Simulation summary

With r2SCAN+rVV10, we obtain for Al-doped m-ZrO2 (P21/c), 6.25 cat% Al, with 1.56% compensating O vacancies (film constrained in plane to the (001) net of the polar phase, biaxially strained by +1%, own lowest-energy orientation, alloy modeled by one Zr30Al2O63 SQS) a density of 5.710 g/cm3 and an effective polar optical phonon frequency of 356 1/cm. With DFT-PBEsol, we obtain for a single Cu adatom at a B step (with a triangular microfacet), with Zn in every second site of its edge, of Cu(111) (remark: the added element's arrangement is assumed) a ΔE(terrace → step foot) of -0.663 eV. Calculations on a C atom (in C3H9Si; bonded to 3 H and Si; one of 3 alike) of reacted SiMe3Cl (split into C3H9Si (on Pt) and Cl (on Pt)) on clean Pt(111) surface (θ = 0.94 nm⁻²) with PBEsol ΔSCF on r2SCAN+rVV10 geometries (remark: not checked against measurements; other products may be lower) yield a C 1s XPS chemical shift vs. C bonded to 3 H and Si in TMCS vapor with the work function of the adsorbate-free surface added of -1.43 eV. Calculations on the reaction N2* → 2 N* on Ir(111) with rev-vdW-DF2 (remark: not checked against measurements) yield a reaction energy with each species adsorbed separately of -0.07 eV. With BEEF-vdW on rescaled rev-vdW-DF2 geometries, we obtain for B in place of one Mo atom 1.7 Å below the Si-terminated hexagonal MoSi2(10-11) surface (B relaxes off the site) (remark: the same calculation in rev-vdW-DF2 missed its lab check on pure metals) a substitution energy of B for Mo (B referenced to gas-phase BH3 minus 3/2 H2, Mo to solid Mo) of 1.83 eV. With r2SCAN with semicore states, we obtain for an O atom (bonded to 1 In, 1 Ga and 2 Zn at 1.89 to 2.21 Å) in InGaZnO4 (amorphous, low density, 5.24 g/cm³) (undefected host, quenched structure no. 1) (remark: such values missed their lab check; a learned potential made the glass; the sign means little, as η is near 1) a ¹⁷O QCC (C_Q) of 1.75 MHz. With DFT-PBEsol, we obtain for carbon substituting for silicon (C_{Si}) in pentamolybdenum trisilicide [#140] (Si 4a site) (remark: not checked against measurements) a ΔE_f relative to the most stable C site (Mo-rich limit set by E_f = 0 for a native defect) of 0.13 eV, a ΔE_f relative to the most stable C site (Si-rich limit set by E_f = 0 for a native defect) of 1.01 eV and a ΔE_f relative to the most stable C site (midpoint chemical potentials) of 0.16 eV. With HSE06 ΔSCF on r2SCAN+rVV10 geometries, we obtain for an O atom (in CHO2; bonded to C, and to Zn of the surface) of reacted HCOOH (split into CHO2 (on Zn) and H (on O)) on fluorinated wurtzite ZnO(10-10), with 11.9 F per nm² (coverage 0.75 per nm²) (remark: its lab check passed, but had no case like this; the surface is metastable, as it has a lower form; other products may be lower) a binding energy E_b of the oxygen 1s level with respect to the vacuum level of the surface without adsorbates (calibrated to one measured line) of 538.83 eV and an O 1s relative binding energy (substrate line set to zero) of 1.59 eV. Calculations on the band of the bend of SiH bonded to three Si (2 modes per cell) at the reacting site after the step SiH3* → SiH* + H2(g) (at two bonded surface atoms (Ge-SiH3 and Ge-H)) on otherwise H-covered Si(110) (1.3 nm² cell) with rev-vdW-DF2 (remark: not checked against measurements; the product may have lower forms) yield an absolute IR intensity A per cell (E-field perpendicular to the surface) of 1.5 km/mol. Calculations on a hydroxyl's O at interstitial H (charge -1; with two electrons trapped on metals) in amorphous In-Zn-O with In:Zn = 2:1 with DFT (r2SCAN) (remark: such values missed their lab check; a learned potential made the glass; most sites may ionize in a larger cell; some sites aren't minima in HSE06; most sites include a lasting rearrangement of the glass; most sites are probably less stable than at charge +1) yield a mean abs(C_Q) of ¹⁷O over 8 sites of 5.34 MHz, a min abs(C_Q) of ¹⁷O over 8 sites of 4.54 MHz, a largest absolute ¹⁷O quadrupole coupling constant C_Q among 8 sites of 6.40 MHz and a variability (1 SD) in the magnitude of the ¹⁷O QCC (C_Q) across 8 sites of 0.80 MHz. With ωB97M-V/SMD//B3LYP-D4 with no outer waters, we obtain for the aqueous conversion of [Fe(H3SiO4)2(H2O)4]⁺ (octahedral, sextet, ligand bound by 2 O, protonated at O ×6) to [Fe(H3SiO4)2(H2O)3]⁺ (trigonal bipyramidal, sextet, ligand bound by 2 O, protonated at O ×6) (balanced by liquid water; ligand, in any protonation state: silicate) (remark: not checked against measurements) a ΔG° at 25 °C of 6.2 kJ mol⁻¹. With harmonic transition-state theory on r2SCAN+rVV10//rev-vdW-DF2, we obtain for the reaction CO* → C* + O* on Al-terminated γ-TiAl(110) (remark: the same calculation in rev-vdW-DF2 missed its lab check on barriers; the slab's lower magnetic state isn't used) a log10 k_f(200 °C) in s⁻¹ of 9.0, a log10 k_f(300 °C) in s⁻¹ of 9.6, a log10 k_f(400 °C) in s⁻¹ of 10.1, a log10 of the reverse rate coefficient in s⁻¹ per surface site at 300 °C, for unit coverages of the reacting species of -8.7 and a reactive sticking coefficient at 300 °C (log10) of 0.0.